[G0W0@ωB97X-D3(BJ)//ωB97X-D3(BJ)] gaseous Ti(C5Me5)(OMe), name: methoxo(pentamethylcyclopentadienyl)titanium (remark: not checked against measurements): binding energy of occupied level 13 (counted from the highest, with levels of like energy grouped) = 14.6 eV, binding energy of occupied level 14 (counted from the highest, with levels of like energy grouped) = 15.1 eV, binding energy of occupied level 15 (counted from the highest, with levels of like energy grouped) = 15.3 eV, binding energy of occupied level 16 (counted from the highest, with levels of like energy grouped) = 16.8 eV, binding energy of occupied level 17 (counted from the highest, with levels of like energy grouped) = 19.9 eV, binding energy of occupied level 18 (counted from the highest, with levels of like energy grouped) = 21.2 eV
[G0W0@ωB97X-D3(BJ)//ωB97X-D3(BJ)] gaseous TeF3, name: tellurium trifluoride (remark: not checked against measurements): binding energy of occupied level 13 (counted from the highest, with levels of like energy grouped) = 22.6 eV, binding energy of occupied level 14 (counted from the highest, with levels of like energy grouped) = 35.9 eV, binding energy of occupied level 15 (counted from the highest, with levels of like energy grouped) = 37.5 eV
[G0W0@ωB97X-D3(BJ)//ωB97X-D3(BJ)] gaseous NiPr2, name: diisopropylaminyl radical (remark: not checked against measurements): binding energy of occupied level 13 (counted from the highest, with levels of like energy grouped) = 15.8 eV, binding energy of occupied level 14 (counted from the highest, with levels of like energy grouped) = 16.5 eV, binding energy of occupied level 15 (counted from the highest, with levels of like energy grouped) = 18.4 eV, binding energy of occupied level 16 (counted from the highest, with levels of like energy grouped) = 19.5 eV, binding energy of occupied level 17 (counted from the highest, with levels of like energy grouped) = 22.4 eV, binding energy of occupied level 18 (counted from the highest, with levels of like energy grouped) = 23.0 eV
[G0W0@ωB97X-D3(BJ)//ωB97X-D3(BJ)] gaseous TaO(OH)(OtBu)2, name: bis(tert-butoxo)(hydroxo)oxotantalum (remark: not checked against measurements): binding energy of occupied level 13 (counted from the highest, with levels of like energy grouped) = 15.6 eV, binding energy of occupied level 14 (counted from the highest, with levels of like energy grouped) = 16.1 eV, binding energy of occupied level 15 (counted from the highest, with levels of like energy grouped) = 17.0 eV, binding energy of occupied level 16 (counted from the highest, with levels of like energy grouped) = 18.6 eV, binding energy of occupied level 17 (counted from the highest, with levels of like energy grouped) = 22.6 eV, binding energy of occupied level 18 (counted from the highest, with levels of like energy grouped) = 24.9 eV
[G0W0@ωB97X-D3(BJ)//ωB97X-D3(BJ)] gaseous Ti(allyl)Cl3, name: (allyl)trichlorotitanium (remark: not checked against measurements): binding energy of occupied level 13 (counted from the highest, with levels of like energy grouped) = 22.9 eV, binding energy of occupied level 14 (counted from the highest, with levels of like energy grouped) = 24.2 eV, binding energy of occupied level 15 (counted from the highest, with levels of like energy grouped) = 24.6 eV, binding energy of occupied level 16 (counted from the highest, with levels of like energy grouped) = 26.5 eV
[G0W0@ωB97X-D3(BJ)//ωB97X-D3(BJ)] gaseous SnCl2(NMe2), name: dichloro(dimethylamido)tin (remark: not checked against measurements): binding energy of occupied level 13 (counted from the highest, with levels of like energy grouped) = 15.1 eV, binding energy of occupied level 14 (counted from the highest, with levels of like energy grouped) = 15.4 eV, binding energy of occupied level 15 (counted from the highest, with levels of like energy grouped) = 16.5 eV, binding energy of occupied level 16 (counted from the highest, with levels of like energy grouped) = 16.6 eV, binding energy of occupied level 17 (counted from the highest, with levels of like energy grouped) = 16.9 eV, binding energy of occupied level 18 (counted from the highest, with levels of like energy grouped) = 17.5 eV
[G0W0@ωB97X-D3(BJ)//ωB97X-D3(BJ)] gaseous Hf(NMe2)3(OMe), name: tris(dimethylamido)(methoxo)hafnium (remark: not checked against measurements): binding energy of occupied level 13 (counted from the highest, with levels of like energy grouped) = 22.6 eV, binding energy of occupied level 14 (counted from the highest, with levels of like energy grouped) = 26.8 eV, binding energy of occupied level 15 (counted from the highest, with levels of like energy grouped) = 29.7 eV, binding energy of occupied level 16 (counted from the highest, with levels of like energy grouped) = 39.3 eV
[G0W0@ωB97X-D3(BJ)//ωB97X-D3(BJ)] gaseous RuO2F, name: fluorodioxoruthenium (remark: not checked against measurements): binding energy of occupied level 13 (counted from the highest, with levels of like energy grouped) = 16.2 eV, binding energy of occupied level 14 (counted from the highest, with levels of like energy grouped) = 17.1 eV, binding energy of occupied level 15 (counted from the highest, with levels of like energy grouped) = 17.4 eV, binding energy of occupied level 16 (counted from the highest, with levels of like energy grouped) = 29.9 eV, binding energy of occupied level 17 (counted from the highest, with levels of like energy grouped) = 30.5 eV, binding energy of occupied level 18 (counted from the highest, with levels of like energy grouped) = 36.1 eV
[G0W0@ωB97X-D3(BJ)//ωB97X-D3(BJ)] gaseous S(OH)(OtBu), name: (tert-butoxo)(hydroxo)sulfur (remark: not checked against measurements): binding energy of occupied level 13 (counted from the highest, with levels of like energy grouped) = 21.9 eV, binding energy of occupied level 14 (counted from the highest, with levels of like energy grouped) = 22.7 eV, binding energy of occupied level 15 (counted from the highest, with levels of like energy grouped) = 25.6 eV, binding energy of occupied level 16 (counted from the highest, with levels of like energy grouped) = 31.5 eV, binding energy of occupied level 17 (counted from the highest, with levels of like energy grouped) = 32.7 eV
[G0W0@ωB97X-D3(BJ)//ωB97X-D3(BJ)] gaseous SbFCl, name: chlorofluoroantimony (remark: not checked against measurements): binding energy of occupied level 13 (counted from the highest, with levels of like energy grouped) = 25.3 eV, binding energy of occupied level 14 (counted from the highest, with levels of like energy grouped) = 35.8 eV
[G0W0@ωB97X-D3(BJ)//ωB97X-D3(BJ)] gaseous CrI2, name: chromium diiodide (remark: not checked against measurements): binding energy of occupied level 13 (counted from the highest, with levels of like energy grouped) = 12.6 eV, binding energy of occupied level 14 (counted from the highest, with levels of like energy grouped) = 20.8 eV
[G0W0@ωB97X-D3(BJ)//ωB97X-D3(BJ)] gaseous RuF3(NH2), name: amidotrifluororuthenium (remark: not checked against measurements; a ground state's spin is unsure): binding energy of occupied level 13 (counted from the highest, with levels of like energy grouped) = 15.0 eV, binding energy of occupied level 14 (counted from the highest, with levels of like energy grouped) = 15.0 eV, binding energy of occupied level 15 (counted from the highest, with levels of like energy grouped) = 15.4 eV, binding energy of occupied level 16 (counted from the highest, with levels of like energy grouped) = 16.0 eV, binding energy of occupied level 17 (counted from the highest, with levels of like energy grouped) = 16.4 eV, binding energy of occupied level 18 (counted from the highest, with levels of like energy grouped) = 16.6 eV